Computed values

rev-vdW-DF2 gives TiF3 adsorbed on Si-terminated C54-TiSi2(111) precovered with 8.8 Si per nm² (1.36 nm² cell) a nearest surface Si distance from adsorbate Ti of 2.71 Å and a longest Ti-F bond length in the adsorbate of 1.79 Å.